Calculated properties

crystal  case  method  surface formation energy [J m-2]
rock-salt CdS (110)  13.3 Å thick layer  DFT (PBEsol)  0.7